When a free-standing (010) film of 6 cation layers cut from monoclinic (P21/c) ZrO2 (1×2 cell, bare) is calculated with HSE06 on r²SCAN+rVV10 geometries (remark: not checked against measurements; the k-mesh can miss a band edge), the two-surface average ionization energy (IE) is 8.93 eV, the EA (average of both surfaces) is 3.80 eV and the calculated band-gap energy (counting any surface states) is 5.13 eV.